Computed values

We ran ωB97M-V//ωB97X-D3(BJ) on gaseous ReOF5 (name: pentafluorooxorhenium) and found that its Re(5d) character of the attached electron's orbital at the anion's equilibrium geometry is 62 %, its F(2p) character of the attached electron's orbital at the anion's equilibrium geometry is 34 %, its proportion of the additional electron's orbital in the relaxed negative ion not described by the free atoms' occupied shells is 4 % and its r_rms of the extra electron's orbital in the relaxed anion is 1.4 angstrom.